r2SCAN run on Bi2Zn (I4/mmm) finished: density of states N(E) averaged over approximately EF ± 0.4 eV = 0.441 states/eV per atom
RPBE run on Mn2RhCo (Fm-3m) finished: density of states N(E) averaged over approximately EF ± 0.4 eV = 0.710 states/eV per atom, spin polarisation near the Fermi level = 74.40 %, highest spin moment of any atom = 3.185 μ_B
PBE run on Ti4Ag2LiCu (P4mm), 2 + 2 superlattice finished: density of states N(E) averaged over approximately EF ± 0.4 eV = 0.624 states/eV per atom
PBEsol run on Mn2CuCoSnGe (P-6m2), superlattice period 1 + 1 finished: density of states N(E) averaged over approximately EF ± 0.4 eV = 0.758 states/eV per atom, spin polarisation near the Fermi level = -24.07 %, highest spin moment of any atom = 2.934 μ_B